First-principles data

[a learned potential] AgSbTe2 (space group R-3m, #166), pair: Ag Sb: ML-potential energy change for the most favourable interchange of two atoms (ML-relaxed cells, not DFT-relaxed) = 0.26 eV, lowest alternative site-ordering energy with the crystal as zero, by MLIP on cells optimised with the MLIP and not DFT (smallest cells, or any cell when clearly below zero) = 12 meV atom⁻¹
[a learned potential] Ag2BeGeSe4 (space group I-4, #82), pair: Be Ge: ML-potential energy change for the most favourable interchange of two atoms (ML-relaxed cells, not DFT-relaxed) = 1.08 eV, lowest alternative site-ordering energy with the crystal as zero, by MLIP on cells optimised with the MLIP and not DFT (smallest cells, or any cell when clearly below zero) = 18 meV atom⁻¹
[a learned potential] Nb5Se2S2 (space group C2/m, #12), pair: S Se: ML-potential energy change for the most favourable interchange of two atoms (ML-relaxed cells, not DFT-relaxed) = 0.15 eV, lowest alternative site-ordering energy with the crystal as zero, by MLIP on cells optimised with the MLIP and not DFT (smallest cells, or any cell when clearly below zero) = 11 meV atom⁻¹
[a learned potential] Cu2ZnGeSe2S2 (space group Pmn21), pair: Cu Zn: ML-potential energy change for the most favourable interchange of two atoms (ML-relaxed cells, not DFT-relaxed) = 0.26 eV, lowest alternative site-ordering energy with the crystal as zero, by MLIP on cells optimised with the MLIP and not DFT (smallest cells, or any cell when clearly below zero) = 0.0 meV atom⁻¹
[a learned potential] KSrTa2O6 (space group P4/mmm, #123), pair: K Sr: ML-potential energy change for the most favourable interchange of two atoms (ML-relaxed cells, not DFT-relaxed) = 0.12 eV, lowest alternative site-ordering energy with the crystal as zero, by MLIP on cells optimised with the MLIP and not DFT (smallest cells, or any cell when clearly below zero) = 1 meV atom⁻¹
[a learned potential] NaLi2Sb (space group Fm-3m, #225), pair: Li Na: ML-potential energy change for the most favourable interchange of two atoms (ML-relaxed cells, not DFT-relaxed) = 0.42 eV, lowest alternative site-ordering energy with the crystal as zero, by MLIP on cells optimised with the MLIP and not DFT (smallest cells, or any cell when clearly below zero) = 119 meV atom⁻¹
[a learned potential] In2TeS2 (space group I41md, #109), pair: S Te: ML-potential energy change for the most favourable interchange of two atoms (ML-relaxed cells, not DFT-relaxed) = 0.44 eV, lowest alternative site-ordering energy with the crystal as zero, by MLIP on cells optimised with the MLIP and not DFT (smallest cells, or any cell when clearly below zero) = 34 meV atom⁻¹
[a learned potential] ReAlGe (space group I4mm, #107), pair: Al Ge: ML-potential energy change for the most favourable interchange of two atoms (ML-relaxed cells, not DFT-relaxed) = 0.37 eV, lowest alternative site-ordering energy with the crystal as zero, by MLIP on cells optimised with the MLIP and not DFT (smallest cells, or any cell when clearly below zero) = 29 meV atom⁻¹
[a learned potential] Rh5Pt2 (space group C2/m), pair: Pt Rh: ML-potential energy change for the most favourable interchange of two atoms (ML-relaxed cells, not DFT-relaxed) = 0.04 eV, lowest alternative site-ordering energy with the crystal as zero, by MLIP on cells optimised with the MLIP and not DFT (smallest cells, or any cell when clearly below zero) = 3 meV atom⁻¹